compound & space group & case & method & remark & result \\
\hline
B2 RhAl & Pm3̄m & under biaxial strain of +2% in the (111) plane, other dimensions fixed & PBEsol & - & density of states within about 0.2 eV of the Fermi level 0.332 states/eV per atom; mean Fermi velocity 5.013 10⁵ m/s; energy relative to the unstrained cell 15.49 meV/atom; mean in-plane stress, positive in tension 8.975 GPa \\
Zr₂PtAl₃ & Cmmm & - & r2SCAN+SOC & - & density of states within about 0.2 eV of the Fermi level 0.546 states/eV per atom \\
RePd₂ & Cmcm & constrained to the ReNi₂ lattice & HISS & - & density of states within about 0.2 eV of the Fermi level 0.353 states/eV per atom \\
ScZrN & P6̄m2 & (112̄0)-plane biaxial strain: +1.5% & PBEsol & - & density of states within about 0.2 eV of the Fermi level 0.378 states/eV per atom; energy relative to the unstrained cell 5.773 meV/atom; mean in-plane stress, positive in tension 3.917 GPa \\
MgSn₃ & Pm3̄m & - & vdW-DF3-opt2 & doubtful & density of states within about 0.2 eV of the Fermi level 0.539 states/eV per atom; mean Fermi velocity 7.740 10⁵ m/s \\
SrAgSb & P6̄m2 & - & PBEsol & - & density of states within about 0.2 eV of the Fermi level 0.230 states/eV per atom; mean Fermi velocity 3.905 10⁵ m/s; shear modulus (Hill average) 26.11 GPa; Young's modulus (Hill average) 66.46 GPa; elastic constant C11 114.8 GPa; elastic constant C12 52.73 GPa \\
Ca₅Pd & P6̄2m & - & HSE03 & - & density of states within about 0.2 eV of the Fermi level 0.653 states/eV per atom \\
MgYPt₄ & F4̄3m & - & WC & - & density of states within about 0.2 eV of the Fermi level 0.435 states/eV per atom \\
Ta₃Fe & P4/mmm & - & PBEsol & - & density of states within about 0.2 eV of the Fermi level 0.656 states/eV per atom; mean Fermi velocity 4.952 10⁵ m/s; spin polarisation near the Fermi level 19.52 %; largest spin moment on one atom 0.825 μB \\
BaZn2GaSn & I4mm & - & PBEsol & - & density of states within about 0.2 eV of the Fermi level 0.325 states/eV per atom; shear modulus (Hill average) 28.75 GPa; Young's modulus (Hill average) 73.05 GPa; elastic constant C11 94.78 GPa; elastic constant C12 25.74 GPa; elastic constant C13 38.25 GPa \\
CuNi2InSb & P3m1 & - & PBEsol & - & density of states within about 0.2 eV of the Fermi level 0.361 states/eV per atom; shear modulus (Hill average) 52.64 GPa; Young's modulus (Hill average) 139.2 GPa; elastic constant C11 213.6 GPa; elastic constant C12 125.2 GPa; elastic constant C13 72.49 GPa \\
Ti₃Pt₄ & I4/mmm & +1.6% uniaxial deformation along [100], cell otherwise fixed & HSEsol & - & density of states within about 0.2 eV of the Fermi level 0.482 states/eV per atom; energy relative to the unstrained cell 3.155 meV/atom; uniaxial stress, positive in tension 4.121 GPa \\